Calculated properties

1. bare TiN(100), reaction [C4H9S]* + LaCp3 → C5H5* + [C4H9S]La(C5H5)2 (LaCp3 = tris(cyclopentadienyl)lanthanum) at a full inhibitor layer of butanethiol (bound by BuSH → C4H9S* + ½ H2; 5.6 per nm²), 1.78 nm² cell, gas at 10 Pa: transition-state theory on optB88-vdW//r²SCAN+rVV10 (remark: not checked against measurements; an inhibitor lifts off the surface, over an unknown barrier; from a constrained structure, not a true saddle; the final products' energy is unknown; the reference layer relaxed to a lower form; with estimated vibrations) lg(r_net / s⁻¹) per site, competing pathways excluded, T = 150 °C -47.0, lg(r_net / s⁻¹) per site, competing pathways excluded, T = 250 °C -38.3, lg(r_net / s⁻¹) per site, competing pathways excluded, T = 350 °C -32.3
2. a-HfO2 slab with 6.7 surface OH per nm², reaction O-H* + Hf(NO3)4 → O-Hf(NO3)3* + HNO3 at a full inhibitor layer of bis(dimethylamino)dimethylsilane (bound by SiMe2(NMe2)2 + H* → SiC4H12N* + C2H7N; 1.7 per nm²), 1.19 nm² cell, gas at 10 Pa: transition-state theory on rev-vdW-DF2//r²SCAN+rVV10 (remark: not checked against measurements; an unconfirmed saddle; one patch of a glass that a learned potential made; with estimated vibrations) lg(r_net / s⁻¹) per site, competing pathways excluded, T = 150 °C 1.9, lg(r_net / s⁻¹) per site, competing pathways excluded, T = 250 °C 0.8, lg(r_net / s⁻¹) per site, competing pathways excluded, T = 350 °C 0.1
3. bare Ru(0001) surface, reaction Ru(acac)3 → Ru(acac)2* + acac* (Ru(acac)3 = tris(acetylacetonato)ruthenium) at a full inhibitor layer of butanethiol (bound by BuSH → C4H9S* + ½ H2; 5.7 per nm²), less one molecule per cell,, 1.57 nm² cell, gas at 10 Pa: transition-state theory on r²SCAN+rVV10 (remark: not checked against measurements; a structure isn't fully relaxed; a surface atom is drawn up, over an unknown barrier; from a constrained structure, not a true saddle; the final products' energy is unknown; with estimated vibrations) lg(r_net / s⁻¹) per site, competing pathways excluded, T = 150 °C -71.3, lg(r_net / s⁻¹) per site, competing pathways excluded, T = 250 °C -59.1, lg(r_net / s⁻¹) per site, competing pathways excluded, T = 350 °C -50.8
4. bare W(110) surface, reaction [C6H5O3P]H* + MoCl5 → [C6H5O3P]MoCl4* + HCl at a full inhibitor layer of phenylphosphonic acid (bound by PhPO3H2 → PC6H6O3* + ½ H2; 2.0 per nm²), 1.48 nm² cell, gas at 10 Pa: transition-state theory on optB88-vdW//r²SCAN+rVV10 (remark: not checked against measurements; the adsorbed precursor is ionized, so this holds only at about one per cell; with estimated vibrations) lg(r_net / s⁻¹) per site, competing pathways excluded, T = 250 °C 4.1, lg(r_net / s⁻¹) per site, competing pathways excluded, T = 400 °C 4.1, lg(r_net / s⁻¹) per site, competing pathways excluded, T = 550 °C 4.0